Calculated properties

Pb2ZrNbO6 [P4/mmm], -2.25% uniaxial strain along [001]; SCAN; density of states within about 0.2 eV of the Fermi level 0.370 states/eV per atom
Heusler Co2MnGa; GGA-PBE; density of states within about 0.2 eV of the Fermi level 0.533 states/eV per atom; mean Fermi velocity 1.967 10⁵ m/s; spin polarisation near the Fermi level 76.00 %; largest spin moment on one atom 2.611 μB [experiment: ordered moment 3 μB (L21, for Mn)]
AuCdIn8 [C222]; GGA-PBEsol (remark: doubtful); density of states within about 0.2 eV of the Fermi level 0.405 states/eV per atom
CoAuAg2 [Pmm2], on the lattice of IrAuAg2; LAK; density of states within about 0.2 eV of the Fermi level 0.339 states/eV per atom; spin polarisation near the Fermi level -31.07 %; largest spin moment on one atom 2.215 μB
TiZr2N3 [P-3m1]; TPSS; density of states within about 0.2 eV of the Fermi level 0.353 states/eV per atom
TiSTe, freestanding sheet; r²SCAN+D3(BJ)-ATM (remark: doubtful); density of states within about 0.2 eV of the Fermi level 0.300 states/eV per atom
TaSi3C2Ge2 [Cmm2], at 5 GPa; DFT-LDA; density of states within about 0.2 eV of the Fermi level 0.321 states/eV per atom
Ag3Cu3Sb2 [Pmm2]; RPBE; density of states within about 0.2 eV of the Fermi level 0.268 states/eV per atom